[DD-PBE0 on HSE06 geometries] wurtzite AlN in P63mc, Tc on Al's site, charge +2, spin 1, about C3v symmetry, nucleus: N with 4 Al at 1.88 to 1.96 Å, 2.92 Å from the atom with the most spin: ¹⁴N isotropic hyperfine coupling constant = -0.56 MHz, ¹⁴N dipolar HFCC A_dip (A∥ = A_iso + 2A_dip) = 0.10 MHz, ¹⁴N NQCC = 0.57 MHz, N↑ − N↓ in the atom's Voronoi cell = -0.005 electrons
[HSE06] wurtzite GaN in P63mc, Li on Ga's site next to interstitial Li, charge 0, spin 1/2, about Cs symmetry, nucleus: N with 4 Ga at 1.93 to 1.95 Å, 2.98 Å from the atom with the most spin, mean of 2 alike: ¹⁴N isotropic hyperfine coupling constant = 3.74 MHz, ¹⁴N dipolar HFCC A_dip (A∥ = A_iso + 2A_dip) = 3.15 MHz, ¹⁴N NQCC = 0.38 MHz, asymmetry parameter η = 0.39, N↑ − N↓ in the atom's Voronoi cell = 0.055 electrons, net s-electron spin within the atom's projector augmented-wave sphere = 0.002 electrons
[HSE06] h-BN in No. 194, complex formed by a N antisite on the B site and the H interstitial, at the measured lattice, charge -2, spin 1/2, about C1 symmetry, nucleus: N with 3 B at 1.42 to 1.53 Å, 2.49 Å from the atom with the most spin: ¹⁴N isotropic hyperfine coupling constant = 7.04 MHz, ¹⁴N dipolar HFCC A_dip (A∥ = A_iso + 2A_dip) = 1.10 MHz, ¹⁴N NQCC = -0.56 MHz, asymmetry parameter η = 0.20, N↑ − N↓ in the atom's Voronoi cell = 0.017 electrons, net s-electron spin within the atom's projector augmented-wave sphere = 0.002 electrons
[r2SCAN on HSE06 geometries] β-Si3N4 in P63/m, interstitial Rh, charge +2, spin 1/2, about Ci symmetry, nucleus: N with 3 Si at 1.75 to 1.76 Å and 1 Rh at 2.49 Å, 2.49 Å from the atom with the most spin, mean of 2 alike (remark: in a test radical the isotropic part was over 25% off the all-electron value): ¹⁴N isotropic hyperfine coupling constant = 18.8 MHz, ¹⁴N dipolar HFCC A_dip (A∥ = A_iso + 2A_dip) = 5.80 MHz